Ga₆AlSb₇ (space group P1), Ga-site Si (site 5 of 6), site fraction 1/12 / PBEsol / calculated ε(lowest unoccupied) − ε(highest occupied) 0.000 eV
MgSe2 (space group R-3m), neutral Mg vacancy, 24-atom cell / PBEsol+D3 (remark: doubtful: the cell's symmetry or starting geometry may have kept it from a lower structure) / calculated ε(lowest unoccupied) − ε(highest occupied) 0.000 eV